First-principles data

Calculations on AsCuS2 (space group P3m1, No. 156) with WC (remark: doubtful) yield a mean electron mass of 0.16 electron masses.
With PBE+D3(BJ), we obtain for WMo3S7Se (space group P3m1, No. 156) (+1% biaxial strain in the (0001) plane) a mean electron mass of 0.65 electron masses.
Calculations on YAl3InN5 (space group Imm2, No. 44) (on the lattice of YSc3InN5) with GGA-PBEsol yield a mean electron mass of 0.12 electron masses.
With r²SCAN, we obtain for a sheet of MoSSe (+3% biaxial strain in its plane) a mean electron mass of 0.41 electron masses.
With GGA-PBE, we obtain for Ba2ZrTiO6 (space group P4/mmm, No. 123) (at 4 GPa) a mean electron mass of 0.63 electron masses.
With GGA-PBE, we obtain for Sn3SiO8 (space group P2, No. 3) a mean electron mass of 0.20 electron masses.
With GGA-PBE, we obtain for Y2TaAsO8 (space group Cm) (-2% biaxial strain in the (100) plane) a mean electron mass of 1.64 electron masses.
With rev-vdW-DF2, we obtain for H12CuSnN2O6 (space group P-1, No. 2) (+3% biaxial strain in the (100) plane, other dimensions held) (remark: doubtful) a mean electron mass of 3.36 electron masses.
With LDA, we obtain for Al2GaAs3 (space group I-4m2, No. 119) (+3% biaxial strain in the (110) plane) a mean electron mass of 0.07 electron masses.
With GGA-PBEsol, we obtain for a sheet of GeBi2Te4 a mean electron mass of 0.10 electron masses.
Calculations on Sr3HfTiO7 (space group I4mm, No. 107) with LDA+U yield a mean electron mass of 0.71 electron masses.
With LDA, we obtain for Zn4TeSe3 (space group P-43m, No. 215) (at 8 GPa) a mean electron mass of 0.09 electron masses.
With r²SCAN, we obtain for Cs4CdPb3Br12 (space group Im-3m, No. 229) (+1.2% biaxial strain in the (001) plane) a mean electron mass of 0.30 electron masses.
Calculations on SnZrN2 (space group Ima2, No. 46) with GGA-PBE yield a mean electron mass of 0.41 electron masses.
Calculations on W3MoSe8 (space group Pmm2, No. 25) (+4.5% biaxial strain in the (010) plane, other dimensions held) with GFN1-xTB (tight binding) yield a mean electron mass of 0.80 electron masses.
Calculations on GaAl5P3As3 (space group P3m1, No. 156) (+2% biaxial strain in the (0001) plane) with GGA-PBEsol yield a mean electron mass of 0.15 electron masses.
Calculations on In2GaAlS5O (space group Cm, No. 8) (-3.6% uniaxial strain along [010], other dimensions held) with GGA-PBEsol yield a mean electron mass of 0.19 electron masses.
Calculations on AgBiTa4O12 (space group P-1, No. 2) with GGA-PBE yield a mean electron mass of 3.94 electron masses.
With GGA-PBE, we obtain for Ca6HfO8 (space group Fm-3m, No. 225) a mean electron mass of 0.66 electron masses.
With GGA-PBE, we obtain for ZnSiS3 (space group Cc) (+3% uniaxial strain along [001]) a mean electron mass of 0.67 electron masses.
With r²SCAN, we obtain for Cd2ZnSe3 (space group I-4m2, No. 119) (+3% biaxial strain in the (001) plane, other dimensions held) a mean electron mass of 0.09 electron masses.
Calculations on Al4As3Sb (space group Cm, No. 8) (+1% biaxial strain in the (010) plane) with PBEsol+D3 yield a mean electron mass of 0.09 electron masses.
Calculations on GaPSe4 (space group I-4, No. 82) (-3.6% biaxial strain in the (001) plane, other dimensions held) with RPBE yield a mean electron mass of 0.89 electron masses.
Calculations on Sn2Ge2SeTe3 (space group Cm) (+0.75% uniaxial strain along [001]) with GLLB-SC (remark: doubtful) yield a mean electron mass of 0.20 electron masses.